Computed values

Within optB86b-vdW on r2SCAN geometries, Ni diffusion via vacancies in moly disilicide [I4/mmm] (substituting for Mo, as a complex with a vacant Mo site) (remark: not checked against measurements; an upper bound; activation energies built on it missed their lab check) is found to have a migration barrier (within the (001) plane) of 5.73 eV, a upper bound on the migration barrier (in all three dimensions) of 5.95 eV and a top of the highest hop in which the guest moves (above the lowest guest-vacancy pair) of 2.69 eV.
Within DFT (r2SCAN), F_O in low-density a-InGaZnO4 (5.53 g/cm³) (nearest neighbors of the original O atom: Zn (1.82 Å), Ga (1.90 Å), In (2.21 Å), In (2.49 Å), E_F = E_C, vs. ½F2 and ½O2) (remark: a learned potential made the glass; not checked against measurements; one site in one model; includes a lasting rearrangement of the glass) is found to have a formation energy (charge -1) of 1.17 eV.
gaseous HfCl3(NH3)⁻ (singlet, anion of: amminetrichlorohafnium) was studied in ωB97X-D3(BJ), where its Hirshfeld charge on the Hf atom equals -0.05 e, its least positive Hirshfeld charge on one Cl atom equals -0.37 e, its most positive Hirshfeld charge on one Cl atom equals -0.34 e and its Hirshfeld charge on the ammine ligand equals 0.13 e.
Within B3LYP-D4/C-PCM with no outer waters, [Y(HO2)3(H2O)3]⁰(aq) (roughly capped square antiprismatic, singlet, ligand bound by 3 O and 3 OH, protonated at coordinated O ×3; ligand, in any protonation state: peroxide) is found to have a highest harmonic wavenumber of 3838 cm-1.
La2Zn3Ge6 [Cmcm] (r2SCAN structure, axes c < a < b) was studied in LAK, where its mean Fermi velocity equals 4.95 ×10⁵ m/s.
Within TASK on r2SCAN geometries, GaN (P63mc) with Sn on 1.39% of the Ga sites (6.1×10²⁰ cm⁻³) (periodic array of neutral dopants, at the undoped r2SCAN lattice, no spin-orbit coupling) (remark: not checked against measurements) is found to have a dopant scattering potential for electrons (rms matrix element times cell volume, between states 0.40 Å⁻¹ apart and 0.65 eV from the band edge) of 210 eV Å³.
Within r2SCAN+rVV10, one Kr atom in amorphous SiCN:H dielectric whose H atomic fraction is 39% (represented by Si36N22C28H54) (bottleneck ring of one model cell (13 Si, 10 C, 3 N), center-to-nearest-atom distance 1.66 Å in the undisturbed glass, minimum contact distance 2.51 Å (Kr···H)) (remark: not checked against measurements; the glass is a bond-switching model) is found to have a barrier to permeation (highest point of the easiest path through the glass, relative to the free gas) of 0.92 eV, a barrier to diffusion (highest point of the easiest path through the glass, relative to the lowest site) of 1.18 eV and a zero-point correction to the barrier to permeation of 0.02 eV.
Within ωB97M-V/C-PCM//B3LYP-D4, the aqueous cleavage of the Si-Cl bond of Si(OSiH3)2(OH)-Cl (a cluster model of SiO2 with leftover Cl) by water (helped by HF) (3 further explicit waters, etchant at 1 mol/L, associative path) (remark: this method missed its lab check) is found to have a Gibbs energy barrier at 25 °C (largest rise from the reactants or any minimum reached first) of 55.0 kJ/mol and a log10 of the Eyring rate per bond in s⁻¹ (25 °C, 1 mol/L of etchant) of 3.2.
an isolated slab with 2 metal-atom layers built from bulk P21/c Hf0.5Zr0.5O2 in the (001) orientation (alternately stacked Hf and Zr planes, 2 F replacing one O at a coverage of 2 substitution(s) per 27 Å² cell on each face) was studied in HSE06 on r2SCAN+rVV10 geometries (remark: not checked against measurements; the k-mesh can miss a band edge), where its electron affinity (from the bulk band edge, face with the higher vacuum level) equals 5.24 eV and its electron affinity (from the bulk band edge, face with the lower vacuum level) equals 5.14 eV.
the gas-phase dissociative ionization e⁻ + SiMe2(NH2)2 → SiMe2(NH2) + NH2⁺ + 2 e⁻ was studied in ωB97M-V//ωB97X-D3(BJ) (remark: not checked against measurements), where its thermochemical threshold energy at 0 K equals 15.86 eV.
Within transition-state theory on HSE06-D3(BJ)//r2SCAN+rVV10, tricarbonyl(2,3-dimethylbutadiene)ruthenium adsorbed on a full inhibitor layer of bis(dimethylamino)dimethylsilane (bound by SiMe2(NMe2)2 + H* → SiC4H12N* + C2H7N; 2.1 per nm²), less one molecule per cell, on amorphous SiO2 with 4.1 OH per nm² (1.45 nm² cell) (remark: not checked against measurements; one patch of a glass that a learned potential made; the reference layer relaxed to a lower form; the slab has a lower form; with estimated vibrations) is found to have a log10 of the rate constant of molecular desorption in s⁻¹ (150 °C) of 11.3 and a log10 of the rate constant of molecular desorption in s⁻¹ (250 °C) of 12.7.
Within HSE06-D3(BJ)//r2SCAN+rVV10, the reaction O-H* + HfCl4 → O-HfCl3* + HCl at a full inhibitor layer of butanethiol (bound by BuSH + OH* → C4H9S* + H2O; 5.7 per nm²), less one molecule per cell, on wz-CoO(0001) with 5.7 bridging OH nm⁻², as a model of the native oxide on cobalt (1.40 nm² supercell) (remark: not checked against measurements; from a constrained structure, not a true saddle; the top may be a constrained point on the way into the layer) is found to have a transition-state energy (relative to the separated reactants) of 0.07 eV and a shift of the transition-state energy by the inhibitor (inhibited less uninhibited surface, each at its best site) of 2.77 eV.